Calculated properties

PBE predicts that MgCdZnO$_3$ in P3m1 has a calculated smallest direct gap of 0.528 eV.
HSE06@PBE gives GeSi$_2$N$_4$ in Imma (+1.6% biaxial (001) strain at constant perpendicular cell length) a calculated smallest direct gap of 3.025 eV.
LDA+U predicts that rutile SnO$_2$ has a calculated smallest direct gap of 0.711 eV. Experimentally, SnO2 (P42/mnm) has a band gap of 3.6 eV (rutile, direct, low temperature).
HSE06@PBE gives ordered Ga$_{0.5}$Al$_{0.5}$As in Cm a calculated smallest direct gap of 1.679 eV.
GW (G₀W₀@PBE) gives zinc-blende Si$_{0.5}$Ge$_{0.5}$ in F$\bar{4}$3m a calculated smallest direct gap of 2.533 eV.
HSE06 gives γ-CuBr a calculated smallest direct gap of 1.657 eV. Experimentally, CuBr (F-43m) has a band gap of 3.08 eV.
PBEsol+D3 predicts that ordered In$_{0.75}$Ga$_{0.25}$Te in P3m1 (remark: doubtful: the gap is so narrow that the bands may be crossed or inverted) has a calculated smallest direct gap of 0.063 eV.
HSE06 predicts that ordered Sn$_{0.5}$Ge$_{0.25}$Si$_{0.25}$ in P2$_1$/m has a calculated smallest direct gap of 0.520 eV.
PBE gives CdHg2Zn5Se8 in Pm (on the lattice of CdHg2Zn5S8) a calculated smallest direct gap of 1.048 eV.
r2SCAN0 gives La$_2$TiO$_5$ in Pnma (under biaxial strain of +2% in the (010) plane) a calculated smallest direct gap of 6.332 eV.
HSE06@PBE predicts that GaAlN2 in P3m1 (+4.5% biaxial strain in the (0001) plane, other dimensions held) has a calculated smallest direct gap of 3.361 eV.
HSE06@PBE gives ordered PbHgS$_{1.5}$Se$_{0.5}$ in P3m1 (at 1.5 GPa) (remark: doubtful: the step to a band edge, which was taken from another method's bands, may not hold here) a calculated smallest direct gap of 1.075 eV.